DFT results

Crystal  Case  Theory  Remark  ⁷¹Ga quadrupole coupling constant (C_Q) [MHz]
InGaZnO$_{4}$ with an amorphous structure  Ga atom (bonded to 5 O; to 6 O without the defect; 2.19 Å from the defect) at an O vacancy (charge +2; the missing O was bonded to 1 In, 2 Ga and 1 Zn; nearest metals Ga at 2.2 Å, Ga at 2.2 Å, In at 2.3 Å, Zn at 2.7 Å and In at 3.3 Å)  LAK on r2SCAN geometries  such values missed their lab check; a learned potential made the glass  17.3